Calculated properties

At the r2SCAN+rVV10 level, La2Pt2Te (space group I4/mmm) shows a mean Bader atomic volume of lanthanum of 22.1 Å3, a mean Bader atomic volume of platinum of 23.9 Å3 and a mean Bader atomic volume of tellurium of 39.7 Å3.

According to r2SCAN+U, MnH2Se2O8 (space group P21/c) has a mean Bader atomic volume of manganese of 9.9 Å3, a mean Bader atomic volume of hydrogen of 1.6 Å3, a mean Bader atomic volume of selenium of 8.3 Å3 and a mean Bader atomic volume of oxygen of 16.7 Å3.

According to r2SCAN+rVV10, Ba3BiN (space group Pm-3m) has a mean Bader atomic volume of barium of 29.2 Å3, a mean Bader atomic volume of bismuth of 59.9 Å3 and a mean Bader atomic volume of nitrogen of 20.0 Å3.

According to r2SCAN, MgNiZn (space group Imma) has a mean Bader atomic volume of magnesium of 6.1 Å3, a mean Bader atomic volume of nickel of 19.0 Å3 and a mean Bader atomic volume of zinc of 17.3 Å3.

At the r2SCAN level, Ag2Ca2Sn3 (space group Cmcm) shows a mean Bader atomic volume of calcium of 15.6 Å3, a mean Bader atomic volume of silver of 23.4 Å3 and a mean Bader atomic volume of tin of 33.8 Å3.

According to r2SCAN+rVV10, C3H6N6O5 (space group P21/c) has a mean Bader atomic volume of carbon of 5.9 Å3, a mean Bader atomic volume of hydrogen of 2.6 Å3, a mean Bader atomic volume of oxygen of 15.0 Å3 and a mean Bader atomic volume of nitrogen of 12.2 Å3.

According to r2SCAN, LaMg5Ni (space group Cmcm) has a mean Bader atomic volume of lanthanum of 26.8 Å3, a mean Bader atomic volume of magnesium of 17.4 Å3 and a mean Bader atomic volume of nickel of 42.6 Å3.

At the r2SCAN level, CeGaNi (space group P-62m) shows a mean Bader atomic volume of cerium of 19.8 Å3, a mean Bader atomic volume of nickel of 16.5 Å3 and a mean Bader atomic volume of gallium of 17.5 Å3.

According to r2SCAN, triclinic rubidium bichromate has a mean Bader atomic volume of rubidium of 26.0 Å3, a mean Bader atomic volume of chromium of 7.4 Å3 and a mean Bader atomic volume of oxygen of 18.5 Å3.

According to r2SCAN+rVV10, LiNa3Np2Se6 (space group C2/m) has a mean Bader atomic volume of sodium of 9.5 Å3, a mean Bader atomic volume of lithium of 4.2 Å3, a mean Bader atomic volume of neptunium of 20.1 Å3 and a mean Bader atomic volume of selenium of 37.8 Å3.

According to r2SCAN, Pd2Zr (space group I4/mmm) has a mean Bader atomic volume of zirconium of 13.1 Å3 and a mean Bader atomic volume of palladium of 19.2 Å3.

According to r2SCAN, Al5Co2Zr4 (space group P2/m) has a mean Bader atomic volume of zirconium of 15.5 Å3, a mean Bader atomic volume of cobalt of 18.0 Å3 and a mean Bader atomic volume of aluminum of 19.5 Å3.

According to r2SCAN+rVV10, InTe (indium(II) telluride) (space group R-3m) has a mean Bader atomic volume of indium of 27.5 Å3 and a mean Bader atomic volume of tellurium of 44.3 Å3.

At the r2SCAN+rVV10 level, Ag2InAsSe4 (space group P1) shows a mean Bader atomic volume of silver of 20.0 Å3, a mean Bader atomic volume of indium of 17.9 Å3, a mean Bader atomic volume of arsenic of 19.2 Å3 and a mean Bader atomic volume of selenium of 26.2 Å3.

According to r2SCAN+rVV10, CaF2N2 (space group C2/m) has a mean Bader atomic volume of calcium of 12.4 Å3, a mean Bader atomic volume of nitrogen of 18.1 Å3 and a mean Bader atomic volume of fluorine of 16.9 Å3.

According to r2SCAN, CoGaPdTi (space group F-43m) has a mean Bader atomic volume of titanium of 9.6 Å3, a mean Bader atomic volume of cobalt of 13.9 Å3, a mean Bader atomic volume of palladium of 18.4 Å3 and a mean Bader atomic volume of gallium of 13.5 Å3.

According to r2SCAN, Y11Mn12C18 (space group I-43m) has a mean Bader atomic volume of yttrium of 13.7 Å3, a mean Bader atomic volume of manganese of 11.7 Å3 and a mean Bader atomic volume of carbon of 13.6 Å3.

According to r2SCAN, AsCa2Pd4Sn3 (space group P-4m2) has a mean Bader atomic volume of calcium of 15.1 Å3, a mean Bader atomic volume of palladium of 23.3 Å3, a mean Bader atomic volume of tin of 23.7 Å3 and a mean Bader atomic volume of arsenic of 23.0 Å3.

According to r2SCAN, Pr6S17Si4 (space group P-1) has a mean Bader atomic volume of praseodymium of 20.1 Å3, a mean Bader atomic volume of silicon of 5.4 Å3 and a mean Bader atomic volume of sulfur of 29.4 Å3.

At the r2SCAN+rVV10 level, GeKSTe2Tl (space group C2/m) shows a mean Bader atomic volume of potassium of 23.1 Å3, a mean Bader atomic volume of thallium of 32.5 Å3, a mean Bader atomic volume of germanium of 16.7 Å3, a mean Bader atomic volume of tellurium of 46.5 Å3 and a mean Bader atomic volume of sulfur of 32.1 Å3.

At the r2SCAN level, Yb3Sn5 (space group Cmcm) shows a mean Bader atomic volume of ytterbium of 18.1 Å3 and a mean Bader atomic volume of tin of 31.4 Å3.

At the r2SCAN+rVV10 level, Sb4Se3 (space group R-3m) shows a mean Bader atomic volume of antimony of 27.6 Å3 and a mean Bader atomic volume of selenium of 29.5 Å3.

At the r2SCAN level, Cd3MoNa4O8 (space group R-3m) shows a mean Bader atomic volume of sodium of 8.2 Å3, a mean Bader atomic volume of cadmium of 14.8 Å3, a mean Bader atomic volume of molybdenum of 8.7 Å3 and a mean Bader atomic volume of oxygen of 14.4 Å3.

According to r2SCAN, Ga2Mg2Sr (space group I4/mmm) has a mean Bader atomic volume of strontium of 21.0 Å3, a mean Bader atomic volume of magnesium of 9.0 Å3 and a mean Bader atomic volume of gallium of 40.6 Å3.